Calculated properties

We ran r²SCAN+D3(BJ)-ATM on a neutral Ag interstitial in Ag11CuSn3Sb [Pmm2] (32-atom cell) and found that its density of states within about 0.4 eV of the Fermi level is 0.238 states/eV per atom.
We ran r²SCAN on La$_{3}$GeN [No. 12] and found that its density of states within about 0.4 eV of the Fermi level is 0.707 states/eV per atom.
We ran r²SCAN+SOC on Ru$_{6}$RhAl$_{7}$ [No. 123] and found that its density of states within about 0.4 eV of the Fermi level is 0.658 states/eV per atom.
When ScFe$_{5}$Ga$_{7}$ [No. 8] is calculated with PBEsol, the density of states within about 0.4 eV of the Fermi level is 0.634 states/eV per atom, the spin polarisation near the Fermi level is -18.89 % and the largest spin moment on one atom is 2.169 μB.
When a sulfur atom occupying a selenium lattice site (3-fold site) in Co$_{4}$InSe$_{8}$ [No. 119] (1 out of 16) is calculated with LDA, the density of states within about 0.4 eV of the Fermi level is 0.730 states/eV per atom.
When Ti$_{2}$Te [No. 139] is calculated with HSE06, the density of states within about 0.4 eV of the Fermi level is 0.554 states/eV per atom.
We ran r²SCAN+rVV10 on Mg$_{2}$IrCuO$_{6}$ [No. 146] and found that its density of states within about 0.4 eV of the Fermi level is 0.559 states/eV per atom.
When a silver atom occupying an indium lattice site in YCo$_{2}$In [No. 51] (1 out of 8) is calculated with vdW-DF2, the density of states within about 0.4 eV of the Fermi level is 1.199 states/eV per atom, the spin polarisation near the Fermi level is -46.92 % and the largest spin moment on one atom is 1.422 μB.
When a tin atom occupying an aluminum lattice site (3-fold site) in BaSr$_{4}$InAl$_{5}$ [No. 187] (1 out of 20) is calculated with PBEsol, the density of states within about 0.4 eV of the Fermi level is 0.587 states/eV per atom.
We ran PBEsol on Au substituting for Co (next to 8 Co and 4 Fe) in FeCo2Ni2 [I4mm] (1 in 18) and found that its density of states within about 0.4 eV of the Fermi level is 1.099 states/eV per atom, its spin polarisation near the Fermi level is -46.47 %, its net spin moment of the cell is 61.54 μB and its largest spin moment on one atom is 2.580 μB.
We ran PBEsol on a neutral aluminum antisite on the titanium site (next to 3 Al, 3 Cu and 6 Ti) in Ti$_{2}$CuAl$_{3}$ [No. 156] (24-site supercell) and found that its density of states within about 0.4 eV of the Fermi level is 0.697 states/eV per atom.
When β-MnSe is calculated with PBEsol, the density of states within about 0.4 eV of the Fermi level is 0.521 states/eV per atom, the spin polarisation near the Fermi level is -50.16 %, the shear modulus (Hill average) is 11.88 GPa, the Young's modulus (Hill average) is 32.44 GPa, the elastic constant C11 is 49.14 GPa and the elastic constant C12 is 35.42 GPa.
When a neutral silver monovacancy in AgSb$_{3}$ [No. 166] (52-site supercell) is calculated with HSE06, the density of states within about 0.4 eV of the Fermi level is 0.435 states/eV per atom.
We ran r²SCAN on Au3In4Sn2 [P-3m1] and found that its density of states within about 0.4 eV of the Fermi level is 0.346 states/eV per atom.
We ran SCAN+rVV10 on a neutral O interstitial in AgAl [P21/m] (32-atom cell) and found that its density of states within about 0.4 eV of the Fermi level is 0.222 states/eV per atom.
We ran HSE06 on an antimony atom occupying a germanium lattice site in Ba$_{4}$GeP [No. 70] (1 out of 4) and found that its density of states within about 0.4 eV of the Fermi level is 0.473 states/eV per atom.